Simulation summary

r²SCAN predicts that tetragonal CuCd<sub>2</sub>InSe<sub>4</sub> (I-42m, no. 121) has a magnetic moment per atom of 0.00 μB per atom. HSEsol gives monoclinic AgZn<sub>2</sub>O(BO<sub>3</sub>) (P2<sub>1</sub>/c, no. 14) a magnetic moment per atom of 0.00 μB per atom. r2SCAN+U predicts that cubic Ca<sub>3</sub>FeScSi<sub>3</sub>O<sub>12</sub> (Ia-3, no. 206) has a magnetic moment per atom of 0.00 μB per atom. HSE predicts that cubic perovskite thallium magnesium trifluoride has a magnetic moment per atom of 0.00 μB per atom. r2SCAN+U+rVV10 predicts that monoclinic NiV<sub>2</sub>O<sub>6</sub> (nickel(II) metavanadate) (C2/c, no. 15) has a magnetic moment per atom of 0.22 μB per atom. r²SCAN predicts that hexagonal osmium monoboride has a magnetic moment per atom of 0.00 μB per atom. r²SCAN gives Ba24MnZr5O36 (P-3) (remark: the magnetic order is undecided) a magnetic moment per atom of 0.05 μB per atom. r²SCAN gives K2SbF5 (Cmcm) a magnetic moment per atom of 0.00 μB per atom. r²SCAN predicts that orthorhombic LuZr<sub>2</sub>N<sub>3</sub> (Immm, no. 71) has a magnetic moment per atom of 0.00 μB per atom. r²SCAN predicts that Mg3Au2Sn (P-3m1) has a magnetic moment per atom of 0.00 μB per atom. GGA-PBEsol predicts that hexagonal SrMg<sub>6</sub>In<sub>4</sub> (P-6m2, no. 187) has a magnetic moment per atom of 0.00 μB per atom. HSE predicts that cubic Na<sub>2</sub>BaGeO<sub>4</sub> (P2<sub>1</sub>3, no. 198) has a magnetic moment per atom of 0.00 μB per atom. r2SCAN+rVV10 gives Ba2BiInSe5 (Cmc21) a magnetic moment per atom of 0.00 μB per atom. r²SCAN gives monoclinic In<sub>2</sub>SiTe<sub>6</sub> (C2/c, no. 15) a magnetic moment per atom of 0.00 μB per atom. r2SCAN+rVV10 gives orthorhombic CuPtPS<sub>2</sub> (Cmc2<sub>1</sub>, no. 36) a magnetic moment per atom of 0.00 μB per atom. r2SCAN+U gives La2FeCrO6 (P21/c) a magnetic moment per atom of 0.00 μB per atom. r²SCAN gives rhombohedral CaNi<sub>4</sub>O<sub>8</sub> (R-3m, no. 166) a magnetic moment per atom of 0.00 μB per atom. r²SCAN gives rhombohedral Fe<sub>3</sub>CoGa (R-3m, no. 166) a magnetic moment per atom of 1.84 μB per atom. r²SCAN predicts that Ni12P5 (I4/m) has a magnetic moment per atom of 0.00 μB per atom. r2SCAN+rVV10 predicts that tetragonal CoZn<sub>4</sub> (I4/m, no. 87) has a magnetic moment per atom of 0.20 μB per atom. r²SCAN gives tetragonal AcAu<sub>3</sub>Ge (I4mm, no. 107) a magnetic moment per atom of 0.00 μB per atom. r²SCAN predicts that orthorhombic Fe<sub>2</sub>Co<sub>5</sub>Ni<sub>5</sub> (Pmm2, no. 25) has a magnetic moment per atom of 1.53 μB per atom. r²SCAN gives orthorhombic Pd<sub>4</sub>ZnSi (Pnma, no. 62) a magnetic moment per atom of 0.00 μB per atom. r²SCAN gives trigonal MgZn<sub>2</sub>P<sub>2</sub> (P-3m1, no. 164) a magnetic moment per atom of 0.00 μB per atom.